Calculated properties

1. fluorosilicate glass (SiOF) with 7% F (modelled as Si36F8O68), reaction Si-O + H2S → Si-SH + H-O of one molecule with one Si-O bond, at one 1.62 Å bond picked as typical, with the attacked Si bonded to 4 O, and the leaving O to 2 Si at an angle of 142° to the bond: r²SCAN+rVV10 (remark: barely checked against measurements; the glass is a bond-switching model; probably about 0.2 eV too low, to judge by coupled cluster on molecules) barrier height ΔE‡ relative to the infinitely separated molecule and glass 2.18 eV, ETS − E(lowest state of the molecule beside the bond) 2.67 eV
2. β-Si₃N₄(0001) terminated with 6.0 NH₂ and 6.0 NH groups per nm², reaction N-SiH(NMe2)2* + NH2 → N-SiH(NH2)(NMe2)* + NMe2 (ligand's substitution by a radical; following N-H* + SiH(NMe2)3 → N-SiH(NMe2)2* + HNMe2; the grafted Si is bonded to one NH of the surface), 1.50 nm² supercell: HSE06-D3(BJ)//r²SCAN+rVV10 with a CCSD(T) cluster correction (remark: not checked against measurements; a barrierless path may exist) relative energy of the transition state (zero = separated reactants) 0.17 eV, Ea,rev (from adsorbed products) 1.05 eV
3. non-crystalline ZnSnO₃, reaction Zn-O + H2O → Zn-OH + H-O of one molecule with one Zn-O bond, at one 1.98 Å bond picked for a low product, with the attacked Zn bonded to 5 O, and the leaving O to 2 Zn and 2 Sn at angles of 94°, 102° and 108° to the bond: PBE0-D3(BJ) on r²SCAN+rVV10 geometries (remark: barely checked against measurements; a learned potential made the glass; other bonds change too; probably about 0.2 eV too low, to judge by coupled cluster on molecules; the search is unsure in glasses with a metal; the attacked bond doesn't fully break) barrier height ΔE‡ relative to the infinitely separated molecule and glass 1.37 eV
4. non-crystalline HfSiO₄, reaction Si-O + CH3OH → Si-OCH3 + H-O of one molecule with one Si-O bond, search over bonds of this kind, lowest result: PBE0-D3(BJ) on r²SCAN+rVV10 geometries (remark: barely checked against measurements; a learned potential made the glass; probably about 0.2 eV too low, to judge by coupled cluster on molecules; the search is unsure in glasses with a metal; the molecule may have easier ways to react; the attacked bond doesn't fully break) barrier height ΔE‡ relative to the infinitely separated molecule and glass 0.39 eV
5. porous organosilicate glass (SiCOH) with a CH3:Si ratio of 2:3 (Si₂₇C₁₈O₄₅H₅₄ model), reaction Si-CH3 + CH3OH → Si-OCH3 + CH4 of one molecule with one Si-CH3 bond, scissile bond of 1.84 Å chosen to give a low-energy transition structure, attacked Si center bearing 3 O and 1 C, departing C bearing 3 H and 1 Si, angled 110°, 111° and 111° from that bond: PBE0-D3(BJ) on r²SCAN+rVV10 geometries (remark: barely checked against measurements; the glass is a bond-switching model; probably about 0.2 eV too low, to judge by coupled cluster on molecules) barrier height ΔE‡ relative to the infinitely separated molecule and glass 1.61 eV, ETS − E(lowest state of the molecule beside the bond) 2.13 eV
6. Si₄₂C₁₀O₆₄ model of amorphous silicon oxycarbide containing 9 at.% carbon and no hydrogen, reaction Si-O + H2S → Si-SH + H-O of one molecule with one Si-O bond, attack on Si bonded to 3 O and 1 C, cleaving one typical 1.67 Å bond to O that bridges 2 Si at 131°: rev-vdW-DF2 on r²SCAN+rVV10 geometries (remark: barely checked against measurements; the glass is a bond-switching model; other bonds change too; probably about 0.2 eV too low, to judge by coupled cluster on molecules; the highest of 2 saddles) barrier height ΔE‡ relative to the infinitely separated molecule and glass 2.35 eV, ETS − E(lowest state of the molecule beside the bond) 2.82 eV
7. non-crystalline Si₂N₂O, reaction Si-N + HCl → Si-Cl + H-N of one molecule with one Si-N bond, search over bonds of this kind, lowest result: r²SCAN on r²SCAN+rVV10 geometries (remark: barely checked against measurements; a learned potential made the glass; probably about 0.2 eV too low, to judge by coupled cluster on molecules; the molecule may have easier ways to react; the attacked bond doesn't fully break) barrier height ΔE‡ relative to the infinitely separated molecule and glass 0.75 eV
8. amorphous Hf2Si2O5N2, reaction Hf-N + H2 → Hf-H + H-N of one molecule with one Hf-N bond, at one 2.05 Å bond picked for a low transition state, with the attacked Hf bonded to 4 O and 1 N, and the leaving N to 1 Si and 2 Hf at angles of 99° and 122° to the bond: r²SCAN on r²SCAN+rVV10 geometries (remark: barely checked against measurements; a learned potential made the glass; probably about 0.2 eV too low, to judge by coupled cluster on molecules; the search is unsure in glasses with a metal; the attacked bond doesn't fully break) barrier height ΔE‡ relative to the infinitely separated molecule and glass 0.79 eV, ETS − E(lowest state of the molecule beside the bond) 0.23 eV
9. amorphous LaAlO3, reaction Al-O + H2 → Al-H + H-O of one molecule with one Al-O bond, at one 1.78 Å bond picked for a low transition state, with the attacked Al bonded to 4 O, and the leaving O to 3 Al and 1 La at angles of 91°, 92° and 175° to the bond: r²SCAN on r²SCAN+rVV10 geometries (remark: barely checked against measurements; a learned potential made the glass; probably about 0.2 eV too low, to judge by coupled cluster on molecules; the search is unsure in glasses with a metal; the attacked bond doesn't fully break) barrier height ΔE‡ relative to the infinitely separated molecule and glass 1.00 eV, ETS − E(lowest state of the molecule beside the bond) 0.90 eV
10. amorphous CaMgSi2O6, reaction Ca-O + NH3 → Ca-NH2 + H-O of one molecule with one Ca-O bond, at one 2.44 Å bond picked as typical, with the attacked Ca bonded to 5 O, and the leaving O to 1 Si, 1 Mg and 2 Ca at angles of 90°, 95° and 123° to the bond: r²SCAN+rVV10 (remark: barely checked against measurements; a learned potential made the glass; other bonds change too; probably about 0.2 eV too low, to judge by coupled cluster on molecules; the search is unsure in glasses with a metal; a higher saddle may lie on the way) barrier height ΔE‡ relative to the infinitely separated molecule and glass 2.14 eV, ETS − E(lowest state of the molecule beside the bond) 1.87 eV
11. fluorinated In₂O₃(111) surface of the bixbyite phase at a F coverage of 3.4 nm⁻², ligand transfer F* + Al(CH3)3 → CH3* + AlF(CH3)2, which hands CH3 to a top In atom (originally bonded to 3 O and 3 F; already with 1 CH3 in place of as many F), 1.78 nm² supercell: r²SCAN+rVV10 (remark: this method missed its lab check on barriers; a higher saddle may lie on the way; other bonds change too; the barrier may be largely the molecule's release from another site) apparent activation barrier relative to the separated reactants -0.40 eV, reverse activation barrier relative to the adsorbed products 2.30 eV
12. non-crystalline WO₃, reaction W-O + HCl → W-Cl + H-O of one molecule with one W-O bond, a single typical 1.93 Å bond between the attacked W (bound to 6 O) and the leaving O (bound to 2 W, bond angle 109°): rev-vdW-DF2 on r²SCAN+rVV10 geometries (remark: barely checked against measurements; a learned potential made the glass; its cells are open ones, with large voids; probably about 0.2 eV too low, to judge by coupled cluster on molecules; the search is unsure in glasses with a metal; the attacked bond doesn't fully break) barrier height ΔE‡ relative to the infinitely separated molecule and glass 0.57 eV, ETS − E(lowest state of the molecule beside the bond) 0.98 eV
13. amorphous Al3O3N, reaction Al-N + H2 → Al-H + H-N of one molecule with one Al-N bond, at one 1.89 Å bond picked as typical, with the attacked Al bonded to 1 O and 3 N, and the leaving N to 4 Al at angles of 82°, 88° and 114° to the bond: r²SCAN+rVV10 (remark: barely checked against measurements; a learned potential made the glass; other bonds change too; probably about 0.2 eV too low, to judge by coupled cluster on molecules; the search is unsure in glasses with a metal; the attacked bond doesn't fully break) barrier height ΔE‡ relative to the infinitely separated molecule and glass 2.89 eV, ETS − E(lowest state of the molecule beside the bond) 0.79 eV
14. non-crystalline Si₄O₅N₂, reaction Si-N + H2 → Si-H + H-N of one molecule with one Si-N bond, one site selected as typical, initial bond length 1.71 Å, attacked Si linked to 1 O and 3 N, leaving-group N to 3 Si at 113° and 119° to the bond being broken: r²SCAN+rVV10 (remark: barely checked against measurements; a learned potential made the glass; probably about 0.2 eV too low, to judge by coupled cluster on molecules; the attacked bond doesn't fully break) barrier height ΔE‡ relative to the infinitely separated molecule and glass 2.61 eV, ETS − E(lowest state of the molecule beside the bond) 2.68 eV
15. non-crystalline GeS₂, reaction Ge-S + HCl → Ge-Cl + H-S of one molecule with one Ge-S bond, arithmetic mean across 3 typical bonds: r²SCAN+rVV10 (remark: barely checked against measurements; a learned potential made the glass; probably about 0.2 eV too low, to judge by coupled cluster on molecules; at some sites a higher saddle may lie on the way) barrier height ΔE‡ relative to the infinitely separated molecule and glass 0.95 eV, ETS − E(lowest state of the molecule beside the bond) 1.11 eV
16. non-crystalline As₂Se₃, reaction As-As + HCl → As-Cl + H-As of one molecule with one As-As bond, at one typical 2.48 Å bond, attacked As bonded to 2 Se and 1 As, leaving As bonded to 2 Se and 1 As at 97° and 102° to the bond: rev-vdW-DF2 on r²SCAN+rVV10 geometries (remark: barely checked against measurements; a learned potential made the glass; probably about 0.2 eV too low, to judge by coupled cluster on molecules; the attacked bond doesn't fully break) barrier height ΔE‡ relative to the infinitely separated molecule and glass 0.97 eV, ETS − E(lowest state of the molecule beside the bond) 1.18 eV
17. amorphous SiBCN (hydrogen content 8 at.%, cell composition Si₂₈B₂₄N₅₄C₈H₁₀), reaction Si-C + CH3OH → Si-OCH3 + H-C of one molecule with one Si-C bond, search over bonds of this kind, lowest result: PBE0-D3(BJ) on r²SCAN+rVV10 geometries (remark: barely checked against measurements; the glass is a bond-switching model; this glass's gap and easiest reactions may be those of defects; probably about 0.2 eV too low, to judge by coupled cluster on molecules; the molecule may have easier ways to react; the attacked bond doesn't fully break) barrier height ΔE‡ relative to the infinitely separated molecule and glass 0.07 eV
18. amorphous SiOCN (hydrogen content 11 at.%, cell composition Si₄₀O₄₀N₁₈C₁₀H₁₄), reaction Si-C + HBr → Si-Br + H-C of one molecule with one Si-C bond, one 2.03 Å Si–C bond chosen for a low transition state, attacked Si bonded to 1 O, 1 N and 2 C, leaving C bonded to 4 Si at 99°, 115° and 116° to the bond: rev-vdW-DF2 on r²SCAN+rVV10 geometries (remark: barely checked against measurements; the glass is a bond-switching model; probably about 0.2 eV too low, to judge by coupled cluster on molecules; the highest of 2 saddles) barrier height ΔE‡ relative to the infinitely separated molecule and glass 0.74 eV, ETS − E(lowest state of the molecule beside the bond) 1.28 eV
19. hydrogenated amorphous silicon carbonitride (SiCN:H) with 21% H (modelled as Si46N32C26H28), reaction Si-H + H2 → Si-H + H2 of one molecule with one Si-H bond, mean over 3 typical bonds: rev-vdW-DF2 on r²SCAN+rVV10 geometries (remark: barely checked against measurements; the glass is a bond-switching model; this glass's gap and easiest reactions may be those of defects; probably about 0.2 eV too low, to judge by coupled cluster on molecules) barrier height ΔE‡ relative to the infinitely separated molecule and glass 2.49 eV, ETS − E(lowest state of the molecule beside the bond) 2.44 eV
20. clean (2×2)-reconstructed InN(0001) with indium adatoms, reaction CH4(g) → CH3* + H* (dissociative adsorption; CH3 goes to the In rest atom and H to the In adatom) at an adatom and the nearest rest atom (bare In and bare In), 1.30 nm² supercell: r²SCAN+rVV10 (remark: this method missed its lab check on barriers; the path was followed in a higher electronic state) relative energy of the transition state (zero = separated reactants) 1.43 eV
21. chlorine-terminated Ge(001)-2×1 surface, reaction SiH2(g) + Cl* → SiH2Cl* (insertion in a surface bond) at a surface Sn atom next to Ge, 2.56 nm² supercell: rev-vdW-DF2//r²SCAN+rVV10 (remark: not checked against measurements; a lower path may exist; a structure isn't fully relaxed) relative energy of the transition state (zero = separated reactants) -1.61 eV
22. amorphous SiOₓ with x = 1.75 (modelled as Si40O70), reaction Si-O + HBr → Si-Br + H-O of one molecule with one Si-O bond, at one 1.63 Å bond picked as typical, with the attacked Si bonded to 4 O, and the leaving O to 2 Si at an angle of 137° to the bond: r²SCAN+rVV10 (remark: barely checked against measurements; the glass is a bond-switching model; probably about 0.2 eV too low, to judge by coupled cluster on molecules) barrier height ΔE‡ relative to the infinitely separated molecule and glass 1.51 eV, ETS − E(lowest state of the molecule beside the bond) 1.67 eV
23. (101) surface of α-cristobalite SiO₂ with a single-silanol density of 4.9 nm⁻², etch step (*NH)SiF3 + HF(g) + H2O(g) → *NH2 + H2O(g) + SiF4(g) (HF breaking the last Si-N back bond, with H2O as the proton's relay), cell area 1.63 nm²: r²SCAN+rVV10 (remark: this method missed its lab check on barriers; a lower path may exist; the reference surface relaxed to a lower form) transition state energy ETS referenced to the free reactants -0.47 eV
24. amorphous sp²-BN, reaction B-N + H2S → B-SH + H-N of one molecule with one B-N bond, search over bonds of this kind, lowest result: r²SCAN+rVV10 (remark: barely checked against measurements; the glass is a bond-switching model; probably about 0.2 eV too low, to judge by coupled cluster on molecules) barrier height ΔE‡ relative to the infinitely separated molecule and glass 0.11 eV